First-principles data

amorphous In-Ga-Zn-O (In:Ga:Zn = 2:3:1), O atom (bonded to 2 In and 1 Ga; 3.77 Å from the defect) at an O vacancy holding two H (charge +2; as one H on metal and a hydroxyl; the missing O was bonded to 2 In and 2 Ga; nearest metals Ga at 1.9 Å, Ga at 2.4 Å, In at 2.5 Å, In at 3.0 Å and In at 3.4 Å) by r2SCAN meta-GGA (remark: such values missed their lab check; a learned potential made the glass) → oxygen-17 quadrupolar coupling C_Q 6.09 MHz, quadrupolar asymmetry parameter η_Q 0.59
Si(100)-(2×1):Br (one Br on each dimer atom) with 6.8 Br per nm² replaced by F, 1.18 nm^2 surface supercell by r2SCAN+rVV10 → Q_Bader (mean) of added F bound to 1 Si -0.87 e, mean length of the F-Si bonds formed by added F with Si coordination number 1 1.601 Å
4H-SiC (P63mc), Ir_{C}, 4H phase, Ir displaced from the quasi-cubic C site on relaxation, -1 charge state, without phonon-electron scattering, isotropic average by PBEsol (partly with r2SCAN force constants) + T-matrix and Boltzmann transport (remark: the same calculation in r2SCAN missed its lab check on dopants that give free carriers; the defect's scattering is probably a little low; from a small supercell, whose images affect the defect strongly) → lattice contribution to the thermal conductivity at room temperature with 1 × 10¹⁷ defects per cm³ 417 W/(m K), κ_lat(300 K) at a defect concentration of 1×10¹⁸ cm⁻³ 375 W/(m K), phonon thermal conductivity at room temperature and a defect density of 1 × 10¹⁹ cm⁻³ 260 W/(m K), lattice thermal conductivity (LTC) with 1 × 10^20 defects/cm^3 at room temperature 105 W/(m K)
Si on Ga's site with added H near the interface of Al2O3 on GaN(0001), 3.5 Å deep in GaN, interface 1, Ga-face (0001) GaN/Al2O3 by TASK (remark: one site in one model; a metastable level in HSE06; the passivant doesn't stay bonded at the defect; the same calculation in HSE06 missed its lab check) → energy of the +1/0 transition level relative to the valence-band edge of GaN 0.69 eV